{"formula": "Hf2TiN3", "sg": "#10", "xc": "revTPSS", "remark": "doubtful: it includes the strain energy of another functional's geometry", "enthalpy of formation [eV atom⁻¹]": -1.84}
{"formula": "HfTi3Si4", "sg": "#6", "xc": "PBEsol", "D(E) averaged from about 0.2 eV below to about 0.2 eV above EF [states/eV per atom]": 0.306}